DFT results

compound, case, theory, remark, axial hyperfine parameter b for platinum-195 (defined by A∥ = a + 2b) [MHz]
α-Al₂O₃, "platinum substitutional on aluminum (Pt_Al), charge -2, spin 1/2, about C1 symmetry, nucleus: Pt with 3 O at 2.01 to 2.12 Å, part of the defect and with the most spin", DD-PBE0 on HSE06 geometries, "transition-metal guests' couplings missed their lab check; this charge is never the stable one; the orbital term is left out, and may be large", -281
MgO, "platinum substitutional on magnesium (Pt_Mg), charge 0, spin 1, about Oh symmetry, nucleus: Pt with 6 O at 2.23 Å, part of the defect and with the most spin", HSE06 hybrid DFT, "transition-metal guests' couplings missed their lab check; the orbital term is left out, and may be large", 0.00
GaN, "platinum in an interstitial position (Ptᵢ), charge +1, spin 1/2, about C1 symmetry, nucleus: Pt with 3 N at 1.95 to 2.45 Å and 5 Ga at 2.23 to 2.67 Å, part of the defect and with the most spin", DD-PBE0 on HSE06 geometries, "transition-metal guests' couplings missed their lab check; the orbital term is left out, and may be large", -175